formula  space group  system  functional  density of states N(E) averaged over approximately EF ± 0.4 eV [states/eV per atom]
Sr4Mg3Al  P4/mmm  neutral interstitial aluminum, 32-atom simulation cell  PBEsol  0.758
NbMoSSe3  Pmm2  neutral molybdenum on the niobium site (next to 6 Se), 24-atom simulation cell  r2SCAN+D3(BJ)  0.420
RuAl5  I4/mcm  -  r2SCAN+D3(BJ)-ATM  0.419
HfZrSn  P31m  -  rev-vdW-DF2  0.629